A Bi substitutional on Mn in pyrochlore Sc$_2$Mn$_2$O$_7$ (1-in-8 replacement) was studied in r2SCAN, where its net spin moment of the cell equals 20 μB and its largest spin moment on one atom equals 2.716 μB.
Within PBEsol, a neutral B vacancy in Al6BAs7 in R3m (56-atom cell) (remark: doubtful: the cell isn't fully relaxed) is found to have a net spin moment of the cell of 0.556 μB and a largest spin moment on one atom of 0.043 μB.
S substituting for O (2-fold site) in MnHfAs2O8 in I-4m2 (1 in 24) was studied in r2SCAN+rVV10 (remark: not the ground state), where its net spin moment of the cell equals 15 μB and its largest spin moment on one atom equals 4.437 μB.
Within r2SCAN+D3(BJ), a neutral Cu interstitial in BaGeOsO$_6$ in P312 (cell size N$_{atoms}$ = 27) is found to have a net spin moment of the cell of 3 μB.